According to DD-r2SCAN, the vacancy-Sb pair (V_{O}–Sb_{Sn}) in rutile SnO2 (global-minimum configuration found for each charge state) (remark: the pair may not be bound; its two charges lie on unlike sites or axes; not checked against measurements) has a (3+/+) defect level above the top of the valence band of 2.22 eV, a pressure derivative of the (+3/+1) level position above the valence-band maximum of -1 meV/GPa and a d(EC − ET)/dp, +3/+1 level of 55 meV/GPa.

According to DD-RSH-CAM, a Ba-for-Zn substitution in orthorhombic ZnMgO2 [Pmc21] (chemically ordered alloy) (remark: the host's gap may be too wide) has a (+/0) defect level above the top of the valence band of 1.72 eV and a (+/0) defect level below the bottom of the conduction band of 4.01 eV.